DFT results

| Formula | Space group | Case | Method | Remark | Result |
|---|---|---|---|---|---|
| 4H-SiC | P63mc | Zn on Si's site, in its lowest form at each charge | DD-r2SCAN | the spin is unsure; not checked against measurements | (0/−1) charge transition level above the VBM 0.96 eV; pressure coefficient of the energy separation from the VBM up to the (0/-1) level 3 meV/GPa; pressure coefficient of the depth of the (0/-1) charge transition level below the conduction band edge 0 meV/GPa |
| the reaction CH2C(C)CH* → CHC(C)CH* + H* on Mo(111) | - | - | rev-vdW-DF2 | this method missed its lab check | barrier height from the adsorbed reactant to the transition state 0.77 eV |